First-principles data

crystal; symmetry; system; theory; remark; result
RbHgAuS2; Cmme; -; PBEsol; -; "ε∞ (isotropic average) 5.932; zero-frequency electronic refractive index (directional average) 2.436"
Cs2RbK3At6; Cm; -; PBEsol; -; bulk modulus B 10 GPa
IrNi4; I4/m; -; HSE06; -; theoretical energy band gap 0.0 eV
VSiW; I4mm; -; SevenNet-l3i5 (machine-learned potential); without LO-TO splitting; highest optical phonon frequency at Γ 304 cm^-1
BaSrMgMoO6; F-43m; -; r2SCAN; -; total (electronic + ionic) dielectric constant 28
GaAl3AsSb3; P3m1; +2.4% uniaxial strain along [0001]; optB88-vdW; -; mean atomic volume 30 Å³/atom
Ga2S2Se; Cc; under biaxial strain of -2% in the (001) plane; HSE06; -; theoretical energy band gap 2.8 eV
LaY2Au2Zn; I4mm; -; MACE-MPA-0 (machine-learned potential); -; mean atomic volume 25 Å³/atom
LaAgGa2; R-3m; -; PBEsol; -; "min. optical phonon freq. at Γ (imag. as negative) 89.28 cm^-1; phonon-limited in-plane resistivity ρab at 300 K 26.39 micro-ohm cm; c-axis ρe-ph at 300 K 42.43 micro-ohm cm; λep 0.463; electron mean free path λ (300 K) 5.689 nm"
CuInSn; P4/nmm; -; PBEsol; doubtful; energy per atom referenced to the F-43m structure 4.72 meV/atom
MgScCu4; F-43m; -; HSE06; -; bulk modulus B 97 GPa
Sr2CuZn; R3m; -; HSE06; without LO-TO splitting; highest optical phonon frequency at Γ 156 cm^-1
TiSi2C3; P6_3mc; uniaxial [0001] strain of +2%; PET-MAD-S 1.6 (machine-learned potential); -; mean atomic volume 11 Å³/atom
MgZnSe2; Pmn2_1; -; HSE06; without LO-TO splitting; highest optical phonon frequency at Γ 275 cm^-1
Pd2AgAs; Fm-3m; in the Pd2AgSb lattice; HISS; -; "DOS within ~0.2 eV of EF 0.307 states/eV per atom; ⟨vF⟩ 8.937 10⁵ m/s"
SrPd2As2; Fmmm; -; HSE06; -; DOS within ~0.4 eV of EF 0.324 states/eV per atom